DFT results

HSE gives the Ta_W⁰ defect in Mo2 Ta2 W1 in Fmm2, no. 42 (35-atom simulation cell) a density of states within about 0.4 eV of the Fermi energy of 0.539 states/eV per atom. r2SCAN+D4 predicts that a two-dimensional structure of Si1 Te1 in Cmc21, no. 36 (2L) has a cleavage energy of 0.25 J/m2. r2SCAN+rVV10 predicts that CoNi2Cu2Al5 in P4mm has a computed band gap of 0.00 eV. r²SCAN gives the Mn_Pd⁰ defect (next to 4 Mn and 8 Pd) in Al1 Mn1 Pd6 in P4/mmm, no. 123 (32-atom simulation cell) a density of states within about 0.4 eV of the Fermi energy of 0.647 states/eV per atom, a spin polarisation near the Fermi level of 1.33 %, a total magnetic moment per cell of 22.8 μB and a maximum local spin moment of 4.214 μB. r²SCAN predicts that Se6 Sn1 Sr5 in C2/m, no. 12 has a cell length a of 7.652 angstrom, a unit-cell parameter b of 13.25 angstrom, a length of lattice vector c of 7.650 angstrom, a mass density of 4.680 g/cc, a mean nearest-neighbour (NN) spacing of 3.106 angstrom and an interaxial angle β in the conventional cell of 109.5 °. mBEEF gives Ag2 In1 Sr2 in C2/c, no. 15 a density of states within about 0.2 eV of the Fermi energy of 0.591 states/eV per atom. r²SCAN gives Cr2 Mn1 V1 (100) in I4/mmm, no. 139 (8.0 Å slab) a density of states within about 0.2 eV of the Fermi energy of 0.960 states/eV per atom. r²SCAN gives a neutral Mg interstitial in Ba2MgAu4Ge3 in P-4m2 (30-atom cell) a density of states within about 0.4 eV of the Fermi energy of 0.367 states/eV per atom. r2SCAN+rVV10 gives the Se_Ge defect in chalcopyrite CdGeP2 (sublattice concentration 1/8) an energy of substitution of 2.65 eV. DFT-LDA predicts that Al1 Fe1 Ru1 Ti1 (110) in F-43m, no. 216 (4.2 Å slab) has a density of states within about 0.2 eV of the Fermi energy of 1.024 states/eV per atom, a spin polarisation near the Fermi level of -54.95 % and a maximum local spin moment of 1.693 μB. HSE gives pyrochlore In2Ir2O7 a density of states within about 0.4 eV of the Fermi energy of 0.452 states/eV per atom. HSE predicts that the P_Se defect (site 5 of 5) in Hg6 S1 Se5 in P1, no. 1 (sublattice concentration 1/10) has a computed HOMO-LUMO gap of 0.000 eV. rVV10 predicts that the S_Sn⁰ defect (site 1 of 3) in Nb1 S10 Sn3 Ti1 in P3m1, no. 156 (45-site supercell, all Δμ = 0 relative to the elemental phases) has a defect formation energy of 2.38 eV. GGA-PBEsol gives Fe5Co2Pt2Ni in P4mm a magnetization M of 1.85 μB per atom. r²SCAN predicts that Ge3 Ni2 Si1 Ti1 V1 in C2/m, no. 12 has a density of states within about 0.4 eV of the Fermi energy of 0.591 states/eV per atom. GGA-PBEsol predicts that the Al_C defect in Ba3 C3 N3 Rh1 in P63/m, no. 176 (sublattice concentration 1/12) (remark: doubtful: the moment doesn't fit the electron count, so bands are partly filled on this k-mesh) has a total magnetic moment per cell of 0.602 μB and a maximum local spin moment of 0.015 μB. r²SCAN predicts that the C_Al⁰ defect in Al1 C3 Hf2 Ta1 in R3m, no. 160 (28-atom simulation cell) has a density of states within about 0.4 eV of the Fermi energy of 0.284 states/eV per atom. HSE predicts that the Cd_Ga defect (site 2 of 2) in Ag1 Ga2 Se4 in I-4, no. 82 (sublattice concentration 1/10) (remark: doubtful: it relaxed to a cell whose proportions differ from the given one's by over 8%) has a density of states within about 0.4 eV of the Fermi energy of 0.400 states/eV per atom. DFT-LDA predicts that InGa3N2As2 in Pm has a density of states within about 0.4 eV of the Fermi energy of 0.108 states/eV per atom. HSE predicts that Co1 Ge1 Mg1 (100) in P4/nmm, no. 129 (9.6 Å slab) has a work function φ of 4.23 eV. r²SCAN predicts that In substituting for Mg (next to 2 Ag, 9 Mg and 3 Rh) in Mg3RhAg in C2/c (1 in 18) has an energy of substitution of -0.13 eV. HSE predicts that the (100) surface of SrCu4Ga4 in I4/m (8.3 Å film) has a computed band gap of 0.00 eV. GGA-PBEsol predicts that the V_Se⁰ defect (3-fold site) in a sheet of Al2 Mg2 S2 Se3 (36-atom simulation cell) has an E_vac − E_CBM of 4.49 eV. HSE gives Ag1 Hf1 Pd2 (110) in P4/mmm, no. 123 (7.2 Å slab) a computed band gap of 0.00 eV.